DFT (r2SCAN) gives FePd8CuNi (space group Cm) (remark: doubtful) a density of states within about 0.4 eV of the Fermi level of 0.793 states/eV per atom. DFT-PBEsol predicts that a neutral S vacancy (Vac_S) (site 1 of 3) in La3VAlS7 (space group P63) (24-atom simulation cell) (remark: not the ground state; doubtful: the moment doesn't fit the electron count, so bands are partly filled on this k-mesh) has a density of states within about 0.4 eV of the Fermi level of 0.234 states/eV per atom, a spin polarisation near the Fermi level of -47.74 %, a net spin moment of the cell of 4.334 μB and a largest spin moment on one atom of 1.609 μB. r2SCAN+D3(BJ) gives Au substituting for Zn (AuZn) in ZnO (zinc oxide) (on 1 of 18 sublattice sites) a net spin moment of the cell of 1 μB and a largest spin moment on one atom of 0.285 μB. DFT-PBEsol predicts that CoPS (cobalt phosphosulfide) (space group P21/c) has a volume of 13.0 Å³ per atom. r2SCAN+rVV10 predicts that Sc3BC3(110) (space group P4/mmm) (9.3 Å thick film) has a density of states within about 0.2 eV of the Fermi level of 0.166 states/eV per atom. r2SCAN+SOC gives Mg2Sc2Ag3(0001) (space group R-3m) (14.2 Å thick film) a density of states within about 0.2 eV of the Fermi level of 0.668 states/eV per atom. DFT (r2SCAN) gives RhPt4(0001) (space group R-3m) (11.2 Å thick film) a density of states within about 0.2 eV of the Fermi level of 1.810 states/eV per atom. HSE12s predicts that the (010) surface of Ca3Pd2Sn3 (space group C2/m) (6.9 Å film) has a density of states within about 0.2 eV of the Fermi level of 0.457 states/eV per atom. HISS predicts that Y3Pd2Mg (space group P4/mmm) has a density of states within about 0.4 eV of the Fermi level of 0.546 states/eV per atom. r2SCAN+SOC gives neutral antisite Mg on the Ba sublattice (MgBa) in Ba2MgGa4Al3 (space group P-4m2) (30-atom simulation cell) a density of states within about 0.4 eV of the Fermi level of 0.311 states/eV per atom. DFT (r2SCAN) predicts that Pb substituting for Sc (PbSc) in CrB-type scandium monosilicide (space group Cmcm) (on 1 of 14 sublattice sites) has a lattice constant a of 4.044 Å, a lattice constant b of 9.945 Å, a lattice constant c of 3.676 Å, a mean distance from the doped site to its 7 nearest neighbours of 3.003 Å and a change in volume per atom of 2.180 %. rev-vdW-DF2 gives the (001) surface of AgAs2 (space group P21/c) (7.7 Å film) (remark: doubtful: it includes the strain energy of another functional's geometry) a surface energy of 0.87 J/m².